When wurtzite AlN with Li on 8.33% of the cation sites and Ta on 8.33% of the cation sites (stress-free, one quasi-random Al40Li4Ta4N48 cell, single domain) is calculated with DFT-PBEsol (remark: the same calculation in r2SCAN+rVV10 missed its lab check), the piezoelectric constant d33 is 16.8 pm/V, the piezoelectric constant d31 is -5.6 pm/V, the piezoelectric constant d15 is -2.8 pm/V and the piezoelectric constant d33,f of a clamped film (along c) is 11.11 pm/V.
We ran r²SCAN+rVV10 on one He atom in amorphous TiO2 (at one cell's bottleneck, in a ring of 5 Ti and 5 O atoms, centred 1.73 Å from the nearest atom of the undisturbed glass, closest contact He to O 2.04 Å, at the transition state) (remark: a learned potential made the glass) and found that its Bader charge of He is -0.04 e, its largest displacement of an atom of the glass is 0.31 Å and its strain energy of the glass is 0.34 eV.
We ran optB86b-vdW on r²SCAN geometries on Mo diffusion via vacancies in Cu in Fm3̄m (on Cu's site, paired with a vacancy of Cu) (remark: the same calculation in r2SCAN missed its lab check on differences between solutes) and found that its activation energy of diffusion with equilibrium vacancies is 2.00 eV and its activation energy of diffusion at a fixed vacancy concentration is 0.86 eV.
When the gas-phase reaction CoBr3 → CoBr2 + Br is calculated with ωB97M-V//PBE0-D3(BJ) (remark: unsure, as CCSD(T) disagrees), the bond dissociation enthalpy at 298 K is 95.1 kJ/mol, the Gibbs energy of reaction at 298 K and 1 bar is 61 kJ/mol, the Gibbs energy of reaction at 500 K and 1 bar is 38 kJ/mol and the Gibbs energy of reaction at 700 K and 1 bar is 14 kJ/mol.
When one Bi atom on free-standing monolayer 1H-WSe2 with a vacancy of one W and three of its Se neighbours (cut from the upper face) (where it lands from above, in a periodic sheet of 77 atoms) is calculated with r²SCAN+rVV10, the highest filled level relative to the vacuum (on the atom's side) is -4.90 eV and the lowest empty level relative to the vacuum (on the atom's side) is -4.52 eV.
We ran ωB97M-V//ωB97X-D3(BJ) on gaseous Nb(NMe2)3 (name: tris(dimethylamido)niobium) (remark: a ground state's spin is unsure) and found that its Nb 4d share of the extra electron's orbital in the relaxed anion is 95 % and its root-mean-square radius of the extra electron's orbital in the relaxed anion is 1.4 Å.
We ran RPBE//r²SCAN+rVV10 on the ligand transfer F* + BCl3 → Cl* + BFCl2, which hands Cl to a top Hf atom (originally bonded to 5 F and 3 O; already with 2 Cl in place of as many F; already 2.8 Å from its original site) on fluorine-terminated m-HfO₂(1̄11) with a F surface density of 18.3 nm⁻² (1.31 nm² cell) (remark: r2SCAN+rVV10 missed its lab check on barriers; a higher saddle may lie on the way; other bonds change too; the starting surface has a lower form; the surface is metastable, as it has a lower form) and found that its activation barrier (from the adsorbed state) is -0.17 eV and its overall barrier (largest rise from any state to a later one, desorption included) is 1.14 eV.
We ran rev-vdW-DF2 on the surface dissociation step AlH(CH₃)F* + * → AlH(CH₃)* + F* on Al/Rh-terminated RhAl(110) (remark: this method missed its lab check; the saddle has no imaginary mode on a rigid slab) and found that its activation barrier from the adsorbed reactant is 0.98 eV and its energy of the transition state relative to the gas-phase reactant is -1.74 eV.
We ran DFT-PBEsol on polar o-ZrO₂ co-doped on the cation sublattice with Lu (12.5%) and Ta (12.5%) (stress-free, one quasi-random Zr24Lu4Ta4O64 cell, single domain, axis 1 the long one and 3 along the polarization as counted from fluorite) (remark: not checked against measurements) and found that its piezoelectric constant e33 is -1.53 C/m², its piezoelectric constant e31 is -1.77 C/m², its piezoelectric constant e32 is -1.68 C/m², its piezoelectric constant e15 is -0.28 C/m² and its piezoelectric constant e24 is 0.78 C/m².
When Mo(PhEt)2 adsorbed on Mo(110) (PhEt: ethylbenzene) is calculated with r²SCAN+rVV10//rev-vdW-DF2 (remark: the same calculation in rev-vdW-DF2 missed its lab check on binding energies), the harmonic free energy of adsorption at 10 Pa (200 °C) is -1.18 eV, the harmonic free energy of adsorption at 10 Pa (300 °C) is -0.88 eV and the harmonic free energy of adsorption at 10 Pa (400 °C) is -0.59 eV.
We ran r²SCAN+rVV10 on Er-substituted wurtzite GaN (50% cation-site substitution) (stress-free, one quasi-random Ga24Er24N48 cell, single domain) (remark: not checked against measurements) and found that its elastic constant C11 is 197 GPa, its elastic constant C12 is 125 GPa, its elastic constant C13 is 118 GPa, its elastic constant C33 is 168 GPa and its elastic constant C44 is 67 GPa.
When interstitial As in alpha-Al2O3 in R-3c (charge +3) is calculated with hybrid DFT (HSE06), the on-site force constant of As (softest direction) is 38.2 eV/Å², the on-site force constant of As (intermediate direction) is 40.8 eV/Å² and the on-site force constant of As (stiffest direction) is 40.8 eV/Å².